Simulation summary

The reaction [C5H7O2]* + MoCp2H2 → H* + [C5H7O2]MoH(C5H5)2* (MoCp2H2 = bis(cyclopentadienyl)dihydridomolybdenum) at a full inhibitor layer of acetylacetone (enol) (bound by Hacac → C5H7O2* + ½ H2; 2.7 per nm²) on clean W(110) surface (1.48 nm² periodic slab, gas held at 10 Pa) was studied in transition-state theory on optB88-vdW//r2SCAN+rVV10 (remark: not checked against measurements; from a constrained structure, not a true saddle; the final products' energy is unknown; with estimated vibrations), where its log₁₀ of the net reaction rate per surface site (s⁻¹) at 150 °C, side reactions ignored equals -57.6, its log₁₀ of the net reaction rate per surface site (s⁻¹) at 250 °C, side reactions ignored equals -46.8 and its log₁₀ of the net reaction rate per surface site (s⁻¹) at 350 °C, side reactions ignored equals -39.4. The reaction O-H* + MoCl5 → O-MoCl4* + HCl at a full inhibitor layer of acetic acid (bound by AcOH + OH* → C2H3O2* + H2O; 3.4 per nm²), less one molecule per cell, on a-WO3 with 4.1 OH/nm² (W native oxide model) (1.46 nm² periodic slab, gas held at 10 Pa) was studied in transition-state theory on rev-vdW-DF2//r2SCAN+rVV10 (remark: not checked against measurements; a product has no bond to the surface, and might desorb; an unconfirmed saddle; may be too low, as electrons probably enter the slab's coarsely sampled conduction band; one patch of a glass that a learned potential made; with estimated vibrations), where its log₁₀ of the net reaction rate per surface site (s⁻¹) at 250 °C, side reactions ignored equals -5.5, its log₁₀ of the net reaction rate per surface site (s⁻¹) at 400 °C, side reactions ignored equals -4.4 and its log₁₀ of the net reaction rate per surface site (s⁻¹) at 550 °C, side reactions ignored equals -3.7.